formula, symmetry, case, functional, remark, result
hexagonal La2O3, "P-3m1, trigonal", "F substitutional on O (FO), 6-fold La-coordinated O site, mean distance 2.73 Å, total magnetic moment 1 μB for q = 0 and 0 μB for q = -1, metastable configuration for q = -1", HSE06 hybrid DFT, -, total mass-weighted distortion ΔQ (0/-1) 2.43 amu^½ Å; peak atomic displacement for the 0/-1 charge-state pair 0.08 angstrom
bare C-type (bixbyite) Y2O3(111), -, "etch step *Y + *OH + HCl(g) → *Y-Cl + H2O(g) (HCl turning OH into H2O; once the site has reacted with 1 HCl), A_cell = 1.94 nm²", rev-vdW-DF2//r2SCAN+rVV10, not checked against measurements, adsorption energy E_ads before reaction (negative = exothermic) -0.32 eV; E_rxn (non-interacting products minus non-interacting reactants) -0.34 eV; adsorbed product complex energy with respect to the isolated reactants -0.88 eV; E_des of the gaseous product 0.54 eV
amorphous gallium zinc oxide with an atomic Ga:Zn ratio of 1:1, -, "O atom (bonded to 3 Ga; 2.93 Å from the defect) at an O vacancy holding two H (charge 0; as two H on metals; the missing O was bonded to 2 Ga and 1 Zn; nearest metals Ga at 1.7 Å, Ga at 2.9 Å, Ga at 3.1 Å, Zn at 3.6 Å and Ga at 3.7 Å)", HSE06 on r2SCAN geometries, such values missed their lab check; a learned potential made the glass; includes a lasting rearrangement of the glass, C_Q (e²qQ/h) of ¹⁷O 4.92 MHz
β-Ga2O3, "C2/m, monoclinic", "Be-Al pair (BeGa–AlGa), q = 0, at one 6-coordinate Ga site and one 4-coordinate Ga site, point group C1", r2SCAN meta-GGA, -, ⟨d(Be–O)⟩ over 3 O neighbors of the defect Be 1.636 angstrom; ⟨d(Al–O)⟩ over 4 O neighbors of the defect Al 1.909 angstrom; net spin magnetic moment 1 μ_B
otherwise clean GaP(001)-2×4 with mixed dimers, -, "reaction H2(g) + Cl* → H* + HCl(g) (exchange with a surface group; the molecule's H atom bonds to the surface group's Cl atom, and the rest of the molecule stays on the surface) at a surface Ga atom, an adjacent P capped with H, A_cell = 2.36 nm²", HSE06-D3(BJ)//r2SCAN+rVV10, not checked against measurements, forward barrier from the adsorbed state 1.19 eV; ΔETS (vs. separated reactants) 1.12 eV; activation energy of the back reaction from an intermediate 0.38 eV
tetragonal GeO2, -, "Si-Al pair (SiGe–AlGe), defect charge of -1", r2SCAN meta-GGA, -, 2-atom average of the O net atomic charge (Bader) at 1.2 Å from the defect center -1.51 e; 2-atom average of the O net atomic charge (Bader) at 2.3 Å from the defect center -1.39 e; 2-atom average of the O net atomic charge (Bader) at 2.4 Å from the defect center -1.36 e; 2-atom average of the O net atomic charge (Bader) at 3.0 Å from the defect center -1.40 e; 2-atom average of the O net atomic charge (Bader) at 3.1 Å from the defect center -1.38 e; 2-atom average of the O net atomic charge (Bader) at 3.6 Å from the defect center -1.29 e
GaSb, "F-43m, cubic", "V_Ga at the Ga core of the 30° Shockley partial dislocation, Burgers vector 1/6⟨112⟩, line along ⟨110⟩, glide plane (111), core structure: glide set, with its core atoms paired along the line, one defect per 17.3 Å of line", r2SCAN meta-GGA, not checked against measurements, "charge transition level ε(0/-1) in the bulk, relative to the VBM 0.06 eV; charge transition level ε(-1/-2) in the bulk, relative to the VBM 0.15 eV; charge transition level ε(-2/-3) in the bulk, relative to the VBM 0.28 eV"
wet-etch step in which aqueous H2F3⁻ breaks the Si-N bond of the SiCN cluster model Si(CH3)(OH)2-NHSiH3, -, "3 extra explicit H2O, [etchant] = 1 M, associative alternative to the lowest pathway found", LC-ωPBE-D3(BJ)/SMD//B3LYP-D4, this method missed its lab check; ωB97M-V's Si-N barriers are far below those from measured etch rates, "effective activation Gibbs energy at 25 °C (maximum rise above the lowest preceding minimum, reactants included) 64.3 kJ/mol"
amorphous indium gallium oxide with an atomic In:Ga ratio of 1:5, -, "O atom (bonded to 3 Ga; 2.46 Å from the defect) at an O vacancy holding two H (charge 0; as two H on metals; the missing O was bonded to 3 Ga; nearest metals Ga at 2.0 Å, Ga at 2.1 Å, Ga at 2.5 Å, Ga at 3.4 Å and In at 3.5 Å)", r2SCAN meta-GGA, such values missed their lab check; a learned potential made the glass, C_Q (e²qQ/h) of ¹⁷O 5.02 MHz; asymmetry parameter η of the electric field gradient tensor 0.88
Ni2Al3, P-3m1, "randomly placed Cl atoms on Ni sites, 6.0 per 100 lattice sites, or 15% of the Ni sites", DFT (PBEsol), the lattice partly rebuilt itself on relaxing, typical nearest-neighbor distance d(Cl–Cl) 3.01 angstrom; typical distance d(Cl–Ni) to the closest Ni atom 3.28 angstrom; typical distance d(Cl–Al) to the closest Al atom 2.26 angstrom; typical nearest-neighbor distance d(Ni–Ni) 2.73 angstrom; typical distance d(Ni–Al) to the closest Al atom 2.39 angstrom; typical nearest-neighbor distance d(Al–Al) 2.68 angstrom
Ti2AlC, P63/mmc, "interstitial Ar, under 1 bar of Ar, if no compound forms", RPBE on rescaled r2SCAN geometries, not checked against measurements, "log₁₀ ceq (dissolved Ar atoms per host atom, T = 100 °C) -90.2; log₁₀ ceq (dissolved Ar atoms per host atom, T = 400 °C) -53.3; log₁₀ ceq (dissolved Ar atoms per host atom, T = 800 °C) -36.2"
B-doped Σ5 (310)[001] symmetric tilt grain boundary in bcc W, -, "interstitial segregant, 1.26 atoms/nm² of boundary", r2SCAN meta-GGA, -, "min. B-W interatomic distance, d_min 2.28 angstrom; Bader partial charge on the B solute -1.19 e; dilation normal to the GB plane relative to the clean GB 0.04 angstrom"
interstitial O2 in a-InGaZnO with In:Ga:Zn = 2:1:3, -, "charge 0, as a triplet O2 molecule, with O bonded to Zn at 2.36 Å, Zn at 2.43 Å, and O bonded to Zn at 2.20 Å", r2SCAN meta-GGA, a learned potential made the glass, "d_O–O 1.243 angstrom; ω_max of the defect (harmonic, host fixed) 1321 cm⁻¹; average Bader charge of those O atoms -0.21 e"
a C dangling bond (backed by three Si) near the interface of SiO2 on the polar faces of 4H-SiC, -, "0.8 Å into the 4H-SiC from interface 2, the C face, (000-1), of 4H-SiC against SiO2, total charge +1, reaction: among the atoms of C-H + H on an anion, a step that breaks O-H and forms C-H", r2SCAN meta-GGA, one path at one site in one model; the same calculation in HSE06 missed its lab check, "energy of the final state relative to the neutral dangling bond, gas-phase H2 and a hole at the 4H-SiC valence-band edge -1.44 eV"
hydroxylated (001) surface of anatase TiO2 with 4.7 terminal OH groups per nm², -, "O atom (in CHO2; bonded to C, and to Ti of the surface; one of 2 alike) of the adsorbed product of the step OH* + HCOOH → O2CH* + H2O, 0.78 nm⁻² coverage", r2SCAN on r2SCAN+rVV10 geometries, the real surface's full reconstruction is left out; the product may have lower forms, "net Bader charge of the oxygen atom in the ground state -1.22 e; Bader charge on O in the core-hole state, including the charge of the hole -0.71 e; Bader electron gain ΔN of the adsorbate in response to core ionization (overestimates the transferred charge) 0.25; full span of initial-state O 1s XPS shifts within the set of like atoms (highest − lowest) 0.05 eV"
amorphous In-Ga-Zn oxide (In:Ga:Zn = 1:4:1), -, "O atom (bonded to 1 In and 2 Ga; 3.38 Å from the defect) at an O vacancy (charge 0; the missing O was bonded to 2 Ga and 1 Zn; nearest metals Ga at 1.5 Å, Ga at 1.6 Å, Zn at 2.7 Å, Ga at 3.0 Å and Ga at 3.5 Å)", r2SCAN meta-GGA, not checked against measurements; a learned potential made the glass; with the core hole its sign may differ, initial-state O 1s core-level binding energy shift relative to the O average in the defect-free film 0.03 eV; initial-state chemical shift of the O 1s XPS binding energy from the same atom's defect-free value -0.28 eV
bare a-HfO2, -, "O atom (in C5H7O2; bonded to C, and to Hf of the surface; one of 2 alike) of reacted acetylacetone (enol) (split into C5H7O2 (on Hf) and H (on O)), 0.84 nm⁻² coverage", r2SCAN ΔSCF on r2SCAN+rVV10 geometries, "its lab check passed, but had no case like this; one small patch, and a learned potential made the glass; other products may be lower", "binding energy Eb of the oxygen 1s level with respect to the vacuum level of the surface without adsorbates (calibrated to one measured line) 537.61 eV; ΔEB(O 1s) relative to the substrate line 2.00 eV; initial-state O 1s chemical shift referenced to the substrate signal 1.29 eV; O 1s XPS shift due to final-state effects, measured from the substrate's own peak 0.71 eV"
Al_Zr–V_O pair at the 180° (010) DW in polar o-phase ZrO2 (Pca2_1), -, "opposite sign of tetragonal distortion in the two domains, no polar-layer offset, local Pbca structure, defect of charge +1 at fractional coordinates (0, 0, 0) and (-0.25, -0.25, -0.25) of the paraelectric parent, 3-coordinated oxygen site, wall area 54 Å² per defect", r2SCAN+rVV10, "not checked against measurements; the defect partly reverses its neighbours; the defect changes its form as the wall passes; a layer can be half reversed, so the wall's places are only nominal; a lower form, in which an atom hops or much of the host moves, isn't counted; uncorrected for its images' field, which can attract the wall", "E_bind (defect–wall, positive when attractive) -0.083 eV"
"zinc and zirconium co-doped zinc blende Al0.75Sc0.25N, 4.17 at.% Zn and 4.17 at.% Zr on the cation sublattice", -, "stress-free, Al32Sc12Zr2Zn2N48 SQS supercell, one configuration", r2SCAN+rVV10, -, volume per cation 23.14 Å3
Ni2Si, Pnma, "randomly placed Cl atoms on Si sites, 6.2 per 100 lattice sites, or 19% of the Si sites, atoms at rest, averaged over directions", LDA + Kubo-Greenwood on PBEsol geometries, many defects may have changed form on relaxing, residual electrical resistivity 130 μΩ-cm; residual resistivity per unit defect concentration 21 μΩ cm per % of sites
amorphous indium zinc oxide with an atomic In:Zn ratio of 2:1, -, "O atom (neighbours Zn at 1.94 Å (which has 4 O), In at 2.09 Å (6 O), In at 2.27 Å (6 O), In at 2.30 Å (6 O)), no defects, quench #3", r2SCAN ΔSCF, not checked against measurements; a learned potential made the glass, "O 1s chemical shift in binding energy, referenced to the average of all O sites in the defect-free film -0.09 eV"
interstitial H in non-crystalline Sn-Zn oxide of metal ratio Sn:Zn = 1:1, -, "number of atoms: 155, sample index: 6, Fermi level: CBM, reference: ½H2", HISS, a learned potential made the glass; not checked against measurements, "formation energy of the energetically most favourable site, charge +1 -0.88 eV; E_form at the most stable site (q = -1, hydride only for q = -1) 0.48 eV"
uncovered Al(111) surface, -, "reaction ZnEt* → Zn* + Et* (further dissociation; following ZnEt2 → ZnEt* + Et*; the grafted Zn is bonded to three Al of the surface), in-plane supercell area 1.10 nm²", rev-vdW-DF2//r2SCAN+rVV10, not checked against measurements, "net energy change on reaction, ΔE 0.16 eV; reaction energy to the product, at the best site found -0.17 eV"
gas-phase formation of Mo(CH2CHCH2)3(NH2NH) and CH3CHCH2 from Mo(CH2CHCH2)4 and N2H4 by protonolysis, -, -, transition-state theory with Eckart tunneling on ωB97M-V//ωB97X-D3(BJ), this method missed its lab check on rates, log₁₀ of the second-order rate constant (cm³ molecule⁻¹ s⁻¹) in the infinite-pressure limit at 100 °C -28.2; log₁₀ of the second-order rate constant (cm³ molecule⁻¹ s⁻¹) in the infinite-pressure limit at 200 °C -25.3; log₁₀ of the second-order rate constant (cm³ molecule⁻¹ s⁻¹) in the infinite-pressure limit at 300 °C -23.4; log₁₀ of the second-order rate constant (cm³ molecule⁻¹ s⁻¹) in the infinite-pressure limit at 400 °C -21.9
Si, -, "Se-Au pair (SeSi–AuSi), charge +2, spin 1/2, about Cs symmetry, nucleus: Si with 3 Si at 2.32 to 2.35 Å and 1 Au at 2.41 Å, with the most spin", HSE06 hybrid DFT, -, Voronoi atomic spin population ρ 0.238 electrons; atomic s spin population ρs (PAW sphere) 0.009 electrons; p contribution to the site's PAW-sphere spin magnetisation 0.095 electrons; d-orbital spin population in the atom's PAW sphere 0.001 electrons
Mo, Im-3m, "ordered alloy with Y on 1 of 16 Mo sites, neutral Mo15Y cell of symmetry Pm-3m", r2SCAN meta-GGA, good to about 1 Å³, (V_alloy − V_host) per Y atom 7.4 Å3
amorphous indium gallium oxide with an atomic In:Ga ratio of 1:2, -, "O atom (bonded to 1 In and 2 Ga; 2.52 Å from the defect) at interstitial H (charge -1; as H on metal; nearest metals Ga at 1.7 Å, Ga at 1.9 Å, In at 3.3 Å, Ga at 3.4 Å and Ga at 3.4 Å)", r2SCAN meta-GGA, "not checked against measurements; a learned potential made the glass; usually not the lowest form at this charge; without the cell's charged background, about 0.2 eV higher per unit of positive charge; with the core hole its sign may differ", initial-state O 1s core-level binding energy shift relative to the O average in the defect-free film -0.27 eV; initial-state chemical shift of the O 1s XPS binding energy from the same atom's defect-free value -0.38 eV
amorphous indium zinc oxide with an atomic In:Zn ratio of 1:2, -, "Zn atom (bonded to 4 O; 3.89 Å from the defect) at interstitial H (charge -1; as H on metal; nearest metals Zn at 1.8 Å, In at 1.9 Å, In at 2.3 Å, Zn at 2.8 Å and Zn at 3.2 Å)", HSE06 on r2SCAN geometries, such values missed their lab check; a learned potential made the glass; usually not the lowest form at this charge; includes a lasting rearrangement of the glass, ⁶⁷Zn quadrupolar coupling constant C_Q 28.6 MHz
Si2H6* → 2 SiH3* on Si-terminated tetragonal MoSi2(112) with 8.1 Cl/nm² preadsorbed, -, slab cell with a surface area of 1.24 nm², r2SCAN+rVV10//rev-vdW-DF2, "not checked against measurements; the surface itself rearranges; the layer rearranges into a higher form than its reference, and a lower one may exist; the layer has a lower arrangement that the search missed; may include a further rebuilding of the surface", ΔrE for separately adsorbed species 0.75 eV
Si–Sn oxidation by HO2⁻(aq) in SiGeSn modeled as the SiF3-SnH3 cluster, -, "3 further explicit waters, etchant at 1 mol/L, a third alternative to the lowest path found, multistep oxidation", LC-ωPBE-D3(BJ)/SMD//B3LYP-D4, "this method missed its lab check; rough, as a constrained structure stands in for a saddle", "effective activation Gibbs energy at 25 °C (maximum rise above the lowest preceding minimum, reactants included) 62.6 kJ/mol"
the reaction CH2C(C)CC* → CHC(C)CC* + H* on Al/Ru-terminated RuAl(110), -, -, optB88-vdW//rev-vdW-DF2, not checked against measurements, ΔrE for separately adsorbed species 0.75 eV
initially clean a-InGaZnO4 after O → 2 Cl exchange at 7.7 O sites per nm², -, 1.16 nm² slab cell, r2SCAN+rVV10, "a rebuilt layer, which a real surface needn't reach; one patch of a glass that a learned potential made", "pre-modification mean Bader charge, lifted surface In bonded to 5 added Cl 1.84 e; mean Bader charge after the modification, lifted surface In bonded to 5 Cl of the added atoms 1.70 e"